TiLaTlO4 (space group No. 129) | r2SCAN+rVV10 | mean Bader charge (Tl) 0.74 e | mean Bader charge (La) 2.12 e | mean Bader charge (Ti) 2.28 e | mean Bader charge (O) -1.28 e